DFT results

* monoclinic NiCoFe2 (Cm), (010) slab, thickness t = 3.8 Å: LDA electron work function 4.28 eV
* trigonal MoTiCN (P3m1), neutral N vacancy (VN) (next to 6 Mo), 32-atom simulation cell: PBEsol average DOS within approximately ±0.4 eV of the Fermi level 0.463 states/eV per atom
* Ag2CoSn (F-43m), (110) surface, 6.7 Å film: PBEsol electron work function 4.57 eV
* orthorhombic ordered In0.8Ga0.2Sb (Imm2): PBEsol (remark: without LO-TO splitting) highest Γ-point phonon frequency 199 cm⁻¹
* β-bismuth monoiodide, neutral I vacancy (VI) (site 1 of 2), 24-atom simulation cell: PBE+D3(BJ) (remark: doubtful) total spin magnetic moment of the cell 0.498 Bohr magnetons, largest atomic spin magnetic moment 0.074 Bohr magnetons
* monoclinic NiCoO4 (P2/m), two-dimensional crystal, 2-layer-thick film: PBE+D3(BJ) cleavage energy E_cl 0.35 J m-2
* tetragonal ordered W0.5Mo0.5O3 (P4mm), neutral O vacancy (VO) (next to 1 Mo), -1.6% biaxial strain in the (001) plane, 32-atom supercell: PBEsol average outward displacement of the defect's nearest neighbors 0.520 Å, maximum host-atom displacement 0.520 Å
* In5Sc3N8 (Cmm2): PBEsol unit-cell parameter a 6.996 Å, length of lattice vector b 7.000 Å, c 9.803 Å